Simulation summary

At the r2SCAN level, an O atom (bonded to 2 In and 1 Zn; 3.61 Å from the defect) at an O vacancy (charge +2; the missing O was bonded to 1 In, 1 Ga and 1 Zn; nearest metals In at 2.1 Å, Ga at 2.3 Å, Zn at 2.4 Å, In at 3.0 Å and In at 3.4 Å) in amorphous-phase InGaZnO4 (remark: not checked against measurements; a learned potential made the glass; without the cell's charged background, about 0.2 eV higher per unit of positive charge; with the core hole its sign may differ) shows an initial-state O 1s binding-energy shift (relative to its element's mean in the defect-free film) of -0.40 eV and an initial-state O 1s binding-energy shift (relative to the same atom without the defect) of 0.12 eV.